DFT results

compound  space group  method  result  experimental value
orthorhombic Ag5SbS4  Immm, orthorhombic  HSE  computed direct gap Eg^dir 1.33 eV; computed SOC-corrected band gap 0.41 eV; computed Eg^dir (with SOC) 1.30 eV  Ag5SbS4 (stephanite, Cmc21): band gap 1.6 eV
tetragonal rhodium platinum antimonide (Rh4Pt4Sb)  I4/mmm, tetragonal  r²SCAN  average atomic basin volume of rhodium from Bader analysis 14.1 Å^3; average atomic basin volume of platinum from Bader analysis 16.1 Å^3; average atomic basin volume of antimony from Bader analysis 14.2 Å^3  -
pyrite-type MnS2  -  r²SCAN  ratio of bulk modulus to shear modulus 1.68; longitudinal sound velocity vL 5.76 km/s; transverse elastic wave velocity vt 3.32 km/s; average sound velocity 3.68 km/s; Debye temperature θD 415 K; glass limit of κ_lat 0.99 W m⁻¹ K⁻¹  -
Heusler Cu2ZrAl  -  r²SCAN  modulus of rigidity (G) 55.3 GPa; Young's modulus 147 GPa; lateral contraction ratio ν 0.33; density 6.82 g/cm³; K 141 GPa; AU 0.56  -
monoclinic Rb-Au-Pb compound RbAu2Pb2  C2/m, monoclinic  r²SCAN  formation energy per atom -0.27 eV/atom  -
Sc3RuIr2  P-3m1  r²SCAN  C11 281 GPa; C12 115 GPa; C13 120 GPa; C33 277 GPa; C44 87.5 GPa; C14 6.4 GPa  -
SrRh2P4  I4/mmm  r²SCAN  formation energy per atom -0.86 eV/atom  -
orthorhombic Rh-Ir compound RhIr5  Cmmm, orthorhombic  r²SCAN  Re εr at 633 nm wavelength -24; imaginary relative permittivity (2nk) at 633 nm 38  -
monoclinic Ca2ZnSbAs  P2_1/m, monoclinic  r2SCAN+rVV10  electron effective mass along the b axis 0.46 m_e; conduction-band effective mass 5° off the bc-plane normal 0.66 m_e; me* at 5° from c 1.2 m_e  -
Fe12CoGe3  Pm-3m  r²SCAN  interband contribution to ε2 at 0.5 eV 57; interband contribution to ε2 at 0.75 eV 31; interband contribution to ε2 at 1 eV 28; interband contribution to ε2 at 1.25 eV 22; interband contribution to ε2 at 1.5 eV 18; interband contribution to ε2 at 2 eV 21  -
monoclinic Sr-Pd-Zn compound Sr3PdZn  P2_1/m, monoclinic  r²SCAN  lightness in the CIE L*a*b* color space 79; CIELAB a* -1; b* coordinate in CIELAB colour space 6; C* 6  -
orthorhombic barium lanthanum copper silicide (BaLaCuSi3)  Fmmm, orthorhombic  r²SCAN  C44 46.3 GPa; C55 61.8 GPa; C66 54.7 GPa  -
rhombohedral sodium dysprosium plutonium sulfide (Na4DyPu3S8)  R-3m, rhombohedral  r²SCAN  effective density of states for holes at T = 300 K 1.7e+21 cm⁻³; energy separation to the next valence band of the same spin 0.00 eV; energy separation between the spin-up and spin-down valence-band maxima 1.79 eV  -
monoclinic Hf-Zr-Zn compound Hf2ZrZn  P2/m, monoclinic  r²SCAN  reflectance (λ = 450 nm) 56 %; reflectance (λ = 550 nm) 55 %; reflectance (λ = 633 nm) 54 %; reflectance (λ = 650 nm) 55 %  -
YPdPt2Si2  P-3m1  r²SCAN  Drude plasma frequency 5.08 eV; √⟨v_F²⟩ 7.29 ×10⁵ m/s; electrical resistivity times electron MFP 16.8 ×10⁻¹⁶ Ω m²; plasma frequency along the direction where it is lowest 1.55 eV; largest intraband plasma frequency 6.13 eV; resistivity × MFP along the best axis 11.9 ×10⁻¹⁶ Ω m²  -
C18H16Cl2N2O10  P-1  r2SCAN+rVV10  C44 12.0 GPa; C55 6.0 GPa; C66 3.7 GPa; C14 0.5 GPa; C15 -1.4 GPa; C16 0.0 GPa  -
MgIn2F4  C2/c  r²SCAN  bulk elastic modulus 23 GPa  -
trigonal KCdSbCl6  P312, trigonal  r2SCAN+rVV10  number of 3p electrons per potassium atom in filled states 6.0; occupied K 3p band center relative to the valence band maximum -12.02 eV; number of 4d electrons per cadmium atom in filled states 10; occupied Cd 4d band center relative to the valence band maximum -7.29 eV; number of 5s electrons per antimony atom in filled states 2.0; occupied Sb 5s band center relative to the valence band maximum -6.91 eV  -
hexagonal LaRh6Ge3Sb  P-6m2, hexagonal  r²SCAN  Rh–Ge nearest-neighbor distance 2.50 Å; Rh–Sb nearest-neighbor distance 2.58 Å; La–Rh nearest-neighbor distance 3.16 Å  -
NaLiGe2Br6  C2/c  r2SCAN+rVV10  energy separation ΔE to the next valence band 0.00 eV  -
triclinic zinc manganese gallium oxide (ZnMn2GaO6)  P1, triclinic  HSE  computed energy gap 1.25 eV  -
orthorhombic Y-Cu-Zn compound Y3CuZn  Cmcm, orthorhombic  r²SCAN  bulk elastic modulus 60 GPa  -
hexagonal Sc-Sn compound Sc2Sn  P6_3/mmc, hexagonal  r²SCAN  mean interband ε″ (800–2500 nm) 22  -
tetragonal Ba2SeF2  I4/mmm, tetragonal  r2SCAN+rVV10  Vzz at the Ba nucleus 3.90 ×10²¹ V/m²; EFG asymmetry parameter η at the Ba site 0.00; unsigned quadrupole coupling constant (QCC) of Ba 22.2 MHz; maximum barium nuclear quadrupole resonance (NQR) frequency 11.1 MHz; Vzz at the Se nucleus 1.26 ×10²¹ V/m²; EFG asymmetry parameter η at the Se site 0.00  -